Simulation summary

* HfGeSi2O8 in C222, #21: PBE (remark: doubtful: it includes the strain energy of another functional's geometry) formation energy -2.4 eV/atom
* ordered In0.4Ga0.2Al0.4Sb in R3m, #160: PET-MAD-S 1.6 (machine-learned potential) formation energy -0.2 eV/atom